Task: estimate the DFT (LDA) result for neutral interstitial F in Ge4Si3Sn (space group P3m1, no. 156) (32-site supercell).
Answer: density of electronic states g(E) within roughly 0.4 eV on either side of the Fermi level 0.080 states/eV per atom

Task: estimate the DFT (LDA) result for MoNbS3Se (space group P3m1, no. 156) (remark: doubtful).
Answer: density of electronic states g(E) within roughly 0.4 eV on either side of the Fermi level 0.376 states/eV per atom

Task: estimate the optB88-vdW result for a neutral H interstitial in TaWMoP3 (space group P3m1) (24-atom cell).
Answer: density of electronic states g(E) within roughly 0.4 eV on either side of the Fermi level 0.404 states/eV per atom

Task: estimate the DFT-r2SCAN result for an O dopant on a N site (site 2 of 4) in hafnium zirconium nitride (HfZr5N6) (space group P2/m, no. 10) (1 in every 12 substituted).
Answer: density of electronic states g(E) within roughly 0.4 eV on either side of the Fermi level 0.319 states/eV per atom

Task: estimate the DFT-r2SCAN result for the Ga-Al-Bi compound GaAlBi2 (space group P3m1, no. 156) (+2% biaxial strain in the (0001) plane).
Answer: density of electronic states g(E) within roughly 0.4 eV on either side of the Fermi level 0.055 states/eV per atom

Task: estimate the DFT-PBEsol result for a C dopant on a N site in δ′-dititanium nitride (with 25% carbon).
Answer: density of electronic states g(E) within roughly 0.4 eV on either side of the Fermi level 0.504 states/eV per atom

Task: estimate the DFT-r2SCAN result for the Ag-Al compound AgAl (space group P3m1, no. 156).
Answer: density of electronic states g(E) within roughly 0.4 eV on either side of the Fermi level 0.310 states/eV per atom

Q: What does AM05 give for tantalum niobium silicide (Ta2NbSi6) (space group C222, no. 21)?
A: The density of electronic states g(E) within roughly 0.4 eV on either side of the Fermi level is 0.308 states/eV per atom.

Task: estimate the DFT-r2SCAN result for an In dopant on a Si site in GeSiTi2 (space group Pmmm, no. 47) (1 in every 8 substituted).
Answer: density of electronic states g(E) within roughly 0.4 eV on either side of the Fermi level 0.582 states/eV per atom

Task: estimate the DFT-PBE result for Mo substituting for Hf (next to 2 C and 4 N) in TiHf2C2N (space group I4mm) (1 in 10).
Answer: density of electronic states g(E) within roughly 0.4 eV on either side of the Fermi level 0.224 states/eV per atom

Q: What does DFT-PBEsol give for D022 VAl3 (space group I4/mmm)?
A: The density of electronic states g(E) within roughly 0.4 eV on either side of the Fermi level is 0.286 states/eV per atom.

Task: estimate the DFT-PBE result for Ti4InAlC2 (space group P-6m2).
Answer: density of electronic states g(E) within roughly 0.4 eV on either side of the Fermi level 0.360 states/eV per atom

Q: What does DFT-PBE give for a Si dopant on a Sb site (next to 4 Cu and 8 Ni) in nickel copper antimonide (Ni3Cu3Sb2) (space group P-4m2, no. 115) (with 12.5% silicon)?
A: The density of electronic states g(E) within roughly 0.4 eV on either side of the Fermi level is 0.538 states/eV per atom.

Task: estimate the DFT-PBE result for a B dopant on a N site (site 1 of 3) in hafnium nitride (Hf4N3) (space group R3m, no. 160) (with 16.7% boron) (remark: doubtful: the average over energy may be far from the value at the Fermi level itself, and can even change the other way).
Answer: density of electronic states g(E) within roughly 0.4 eV on either side of the Fermi level 0.515 states/eV per atom

Q: What does TPSS give for neutral interstitial C in A15 niobium-germanium (32-site supercell) (remark: doubtful)?
A: The density of electronic states g(E) within roughly 0.4 eV on either side of the Fermi level is 0.812 states/eV per atom.

Task: estimate the DFT-PBE result for tungsten molybdenum telluride (WMoTe4) (space group Pmn21, no. 31).
Answer: density of electronic states g(E) within roughly 0.4 eV on either side of the Fermi level 0.332 states/eV per atom